{"formula": "CaCu5-type LaNi5", "sg": "P6/mmm", "case": "(11-20) surface", "measured": "LaNi5 (phase not stated): work function = 3.47 eV (1200 to 1450 K, thermionic, at maximum emission current, thermionic emission)", "xc": "r2SCAN", "WF [eV]": 3.7}